optB88-vdW//rev-vdW-DF2 predicts that the reaction Hf(CH3O)(MeCp)2(CH3)(g) + SiH3N(CH3)2(g) → HfSi(s) + 2 cyclo[C(CH2)CHCHCHCH](g) + CH3NCH2(g) + HCHO(g) + 3 H2(g) + CH4(g) (remark: this method missed its lab check, putting depositions too far uphill) has an electronic reaction energy ΔE_r of 6.60 eV, a Δ_rG at 200 °C, p_i = 1 bar for every gas of 2.06 eV, a Δ_rG at 300 °C, p_i = 1 bar for every gas of 1.26 eV and a Δ_rG at 400 °C, p_i = 1 bar for every gas of 0.46 eV.
optB88-vdW//rev-vdW-DF2 gives the reaction ZrCpCl3(g) + 23/3 SiH2Cl2(g) → ZrSi2(s) + 17/3 SiCl2(g) + 5/2 C2H4(g) + 5/3 H2(g) + 7 HCl(g) (remark: this method missed its lab check, putting depositions too far uphill) an electronic reaction energy ΔE_r of 14.71 eV, a Δ_rG at 200 °C, p_i = 1 bar for every gas of 8.97 eV, a Δ_rG at 300 °C, p_i = 1 bar for every gas of 7.82 eV and a Δ_rG at 400 °C, p_i = 1 bar for every gas of 6.68 eV.
rev-vdW-DF2 gives WCl₆ (g) + 6 SiH(CH₃)₃ (g) = W (s) + 6 SiCl(CH₃)₃ (g) + 3 H₂ (g) (remark: this method missed its lab check, putting depositions too far uphill) an electronic reaction energy ΔE_r of -4.89 eV, a Δ_rG at 200 °C, p_i = 1 bar for every gas of -6.05 eV, a Δ_rG at 300 °C, p_i = 1 bar for every gas of -6.27 eV and a Δ_rG at 400 °C, p_i = 1 bar for every gas of -6.50 eV.
optB88-vdW//rev-vdW-DF2 gives the reaction Ir(acac)3(g) + 11 HCOOH(g) → Ir(s) + 2 CO2(g) + 24 CO(g) + 43/2 H2(g) (acac: acetylacetonate) (remark: this method missed its lab check, putting depositions too far uphill) an electronic reaction energy ΔE_r of 29.26 eV, a Δ_rG at 200 °C, p_i = 1 bar for every gas of 0.03 eV, a Δ_rG at 300 °C, p_i = 1 bar for every gas of -4.87 eV and a Δ_rG at 400 °C, p_i = 1 bar for every gas of -9.80 eV.